DFT results

aqueous cleavage of the Si-O bond of Si(CH3)3-OSi(CH3)2(OSi(CH3)3) by OH⁻, with 3 extra explicit water molecules and 1 M etchant, via an associative route / ωB97M-V/SMD//B3LYP-D4 (remark: this method missed its lab check; the change with temperature is unreliable) / activation free energy at 80 °C (largest rise from the reactants or any earlier minimum): 94.9 kJ/mol / decadic logarithm of the Eyring–Polanyi rate per bond in s⁻¹ at 80 °C with etchant at 1 mol dm⁻³: -1.2
the reaction Pt(CH3)2* → Pt(CH2)(CH3)* + H* on Si-terminated PtSi(011) (axes b < a < c) / harmonic transition-state theory on optB88-vdW//rev-vdW-DF2 (remark: the same calculation in rev-vdW-DF2 missed its lab check on barriers) / log10 of the site-normalized backward rate constant in s⁻¹ at unit coverages, 300 °C: -0.9
Rh (space group Fm-3m, cubic), substitutional Ga on the Rh site at the 1/2⟨110⟩ edge dislocation, 1/2⟨110⟩(111) slip system, dislocation line along ⟨112⟩, one defect every 9.3 Å along the dislocation / PBEsol (remark: the same calculation in r2SCAN missed its lab check in other metals) / binding energy to the dislocation (positive = attractive): 0.34 eV
wurtzite AlN, Mg atom occupying an Al lattice site, charge 0, spin 1/2, about C3v symmetry, nucleus: Mg with 4 N at 1.99 to 2.25 Å, part of the defect, 2.25 Å from the atom with the most spin / HSE06 / ²⁵Mg NQCC: 22.9 MHz / EFG asymmetry parameter η: 0.00 / ∫(ρ↑ − ρ↓) dV over the atom's Voronoi cell: 0.022 electrons / atomic s spin population ρs (PAW sphere): -0.004 electrons / p-projected spin magnetization within the atom's PAW sphere: 0.006 electrons / d-orbital spin population in the atom's PAW sphere: 0.005 electrons
gas-phase dissociative electron attachment e⁻ + Ta(NtBu)Br2 → Ta(NtBu)Br + Br⁻ / r2SCAN-D4//ωB97X-D3(BJ) (remark: not checked against measurements; a ground state's spin is unsure) / 0 K thermochemical limit for the reaction: 1.46 eV
Br-covered NiAl(110) at a coverage of 1.1 Br atoms/nm², starting from the clean surface, removal of one surface atom as Ni(g), in-plane supercell area: 0.92 nm2 / RPBE//r2SCAN+rVV10 (remark: not checked against measurements; an upper bound) / lowest removal energy found among the sites, with any ligands supplied by the surface: 4.83 eV
the gas-phase dissociative ionization e⁻ + GaCl(OH) → GaCl⁺ + OH + 2 e⁻ / CCSD(T)//ωB97X-D3(BJ) (remark: not checked against measurements) / 0 K thermochemical limit for the reaction: 12.00 eV
decomposition TiCl4* → TiCl3* + Cl* over Al-terminated γ-TiAl(110) / rev-vdW-DF2 (remark: this method missed its lab check) / activation energy from the adsorbed reactant: 0.58 eV / transition-state energy relative to the gas-phase reactant: -1.87 eV
the gas-phase dissociative electron attachment e⁻ + ZnMe(OiPr) → ZnMe + OiPr⁻ / ωB97M-V//ωB97X-D3(BJ) (remark: not checked against measurements) / 0 K thermochemical limit for the reaction: 2.07 eV
substitutional V at the W site in freestanding monolayer 2H-WSe2 under 4% biaxial tensile strain / rev-vdW-DF2 (remark: a lower bound, as the guest's own compounds aren't counted; not checked against measurements) / neutral dopant formation energy in W-rich conditions with bcc V as the dopant reference: -0.31 eV / neutral dopant formation energy in Se-rich conditions with bcc V as the dopant reference: -1.66 eV
W on S's site in free-standing monolayer WS2 (2H) under 4% biaxial tension / rev-vdW-DF2 (remark: such values missed their lab check) / charge-state transition level (+/0) referenced to the VBM: -0.08 eV / charge-state transition level (+/0) under the CBM: 1.09 eV / ε(+1/0) vs. vacuum: -5.82 eV / charge-state transition level (0/−) referenced to the VBM: 1.09 eV / charge-state transition level (0/−) under the CBM: -0.09 eV / ε(0/-1) vs. vacuum: -4.64 eV
gaseous In(C5Me5)Me, name: methyl(pentamethylcyclopentadienyl)indium / binary-encounter-Bethe (BEB) theory on Hartree-Fock orbitals with an ωB97M-V threshold (remark: not checked against measurements) / Maxwellian electron-impact ionization rate coefficient at Te = 2 eV: 2.3e-15 m³/s / Maxwellian electron-impact ionization rate coefficient at Te = 3 eV: 1.1e-14 m³/s / Maxwellian electron-impact ionization rate coefficient at Te = 5 eV: 5.3e-14 m³/s / Maxwellian electron-impact ionization rate coefficient at Te = 10 eV: 2.4e-13 m³/s